- clean (111) surface of copper, C atom (in C2H6N; bonded to 3 H and N; one of 2 alike) of reacted Sn(NMe2)4 (split into C6H18N3Sn (on Cu) and C2H6N (on Cu)), adsorbed at a surface density of 0.67 × 10¹⁴ per cm²: r2SCAN on r2SCAN+rVV10 geometries (remark: other products may be lower) ground-state Bader charge of C 0.42 e, Bader atomic charge q(C) in the core-hole final state, hole charge counted -0.75 e, change in adsorbate Bader electron population from the ground state to the core-hole state (overestimates electron transfer) 0.54
- fluorinated monoclinic HfO2(-111), with 18.3 F per nm², C atom (bonded to 3 H and C; C-C 1.52 Å) of intact adsorbed AlEt3, coverage 0.76 per nm²: r2SCAN on r2SCAN+rVV10 geometries (remark: the surface is metastable, as it has a lower form; partly dissociated, with a bond stretched by over 18%; a bond of the surface opens) ground-state Bader charge of C -0.01 e, Bader atomic charge q(C) in the core-hole final state, hole charge counted -1.11 e, change in adsorbate Bader electron population from the ground state to the core-hole state (overestimates electron transfer) 0.16
- clean AlN(10-10) slab, C atom (bonded to O and 2 C) of intact adsorbed hexafluoroacetylacetone (enol), adsorbed at a surface density of 1.08 × 10¹⁴ per cm²: r2SCAN on r2SCAN+rVV10 geometries (remark: at best metastable, as a reacted form is lower; less sure, as electrons probably drifted into a level that the hole pulls down) Bader atomic charge q(C) in the core-hole final state, hole charge counted -0.52 e, change in adsorbate Bader electron population from the ground state to the core-hole state (overestimates electron transfer) 0.28
- (101) surface of α-cristobalite SiO2 with a single-silanol density of 4.9 nm⁻², C atom (in C2H6GaO3; bonded to 3 H and O) of the adsorbed product of the step O-GaMe2* + O3 → O-GaMe(OOOMe)* (earlier: GaMe3 binds at O-H and loses Me as CH4), adsorbed at a surface density of 0.61 × 10¹⁴ per cm²: r2SCAN on r2SCAN+rVV10 geometries (remark: the product may have lower forms) ground-state Bader charge of C 0.44 e, Bader atomic charge q(C) in the core-hole final state, hole charge counted -0.61 e, change in adsorbate Bader electron population from the ground state to the core-hole state (overestimates electron transfer) 0.07
- 4H-SiC in P63mc, Ti on Si's site next to interstitial O, 4H polytype, charge 0, on the C site with 4 Si at 1.88 to 1.90 Å and the Si site with 4 C at 1.88 to 1.89 Å, atom: C with 1 O at 1.41 Å, 2 Si at 1.81 Å and 1 Ti at 2.04 Å, 1.4 Å from the defect: r2SCAN meta-GGA ground-state Bader charge of C -1.24 e, Bader charge difference Δq of C (defective minus pristine crystal) 1.49 e